HfMnO₆Sr₂ in I4/m, calculated at 600 K by r2SCAN+U → phonon frequency below which 50% of the heat is carried for a grain size of 100 nm 160 1/cm, phonon frequency below which 90% of the heat is carried for a grain size of 100 nm 413 1/cm
Ba₃CeS₆Zr in R3̄c, calculated at 300 K by r2SCAN+rVV10 → phonon frequency below which 50% of the heat is carried for a grain size of 100 nm 49 1/cm, phonon frequency below which 90% of the heat is carried for a grain size of 100 nm 135 1/cm
Sr2CrN3 in P-1, at 300 K by r²SCAN → phonon frequency below which 50% of the heat is carried for a grain size of 100 nm 72 1/cm, phonon frequency below which 90% of the heat is carried for a grain size of 100 nm 219 1/cm
Zr2FePtBi2 in I-42d, at 600 K by r²SCAN → phonon frequency below which 50% of the heat is carried for a grain size of 100 nm 55 1/cm, phonon frequency below which 90% of the heat is carried for a grain size of 100 nm 119 1/cm
CdMg₁₄O₁₆Zn in P4/mmm, calculated at 300 K by r²SCAN → phonon frequency below which 50% of the heat is carried for a grain size of 100 nm 142 1/cm, phonon frequency below which 90% of the heat is carried for a grain size of 100 nm 354 1/cm
Cu₃S₃TaTe in R3m, calculated at 600 K by r²SCAN → phonon frequency below which 50% of the heat is carried for a grain size of 100 nm 44 1/cm, phonon frequency below which 90% of the heat is carried for a grain size of 100 nm 64 1/cm
IrO₆Pt₂ in C2/m, calculated at 600 K by r2SCAN+rVV10 → phonon frequency below which 50% of the heat is carried for a grain size of 100 nm 134 1/cm, phonon frequency below which 90% of the heat is carried for a grain size of 100 nm 223 1/cm
CsPt₂Se₃ in R3̄m, calculated at 600 K by r2SCAN+rVV10 → phonon frequency below which 50% of the heat is carried for a grain size of 100 nm 49 1/cm, phonon frequency below which 90% of the heat is carried for a grain size of 100 nm 145 1/cm
PS₄Tl₃ in Pnma, calculated at 300 K by r2SCAN+rVV10 → phonon frequency below which 50% of the heat is carried for a grain size of 100 nm 21 1/cm, phonon frequency below which 90% of the heat is carried for a grain size of 100 nm 118 1/cm
sarcopside-type Ni3(PO4)2 in P21/c, at 300 K by r2SCAN+U → phonon frequency below which 50% of the heat is carried for a grain size of 100 nm 92 1/cm, phonon frequency below which 90% of the heat is carried for a grain size of 100 nm 188 1/cm
CaV2O(PO4)2 in Pnma, at 600 K by r2SCAN+U → phonon frequency below which 50% of the heat is carried for a grain size of 100 nm 105 1/cm, phonon frequency below which 90% of the heat is carried for a grain size of 100 nm 387 1/cm
CoCr₂SSe₃ in Cm, calculated at 600 K by r²SCAN → phonon frequency below which 50% of the heat is carried for a grain size of 100 nm 65 1/cm, phonon frequency below which 90% of the heat is carried for a grain size of 100 nm 138 1/cm
GaS2 in P-1, at 600 K by r2SCAN+rVV10 → phonon frequency below which 50% of the heat is carried for a grain size of 100 nm 60 1/cm, phonon frequency below which 90% of the heat is carried for a grain size of 100 nm 142 1/cm
KBa4Bi3O in I4/mcm, at 300 K by r2SCAN+rVV10 → phonon frequency below which 50% of the heat is carried for a grain size of 100 nm 30 1/cm, phonon frequency below which 90% of the heat is carried for a grain size of 100 nm 121 1/cm
Ca₃O₈Ta₂ in C2/c, calculated at 300 K by r²SCAN → phonon frequency below which 50% of the heat is carried for a grain size of 100 nm 57 1/cm, phonon frequency below which 90% of the heat is carried for a grain size of 100 nm 375 1/cm
AlBiCo₂Nb₂ in I4̄2d, calculated at 600 K by r²SCAN → phonon frequency below which 50% of the heat is carried for a grain size of 100 nm 76 1/cm, phonon frequency below which 90% of the heat is carried for a grain size of 100 nm 162 1/cm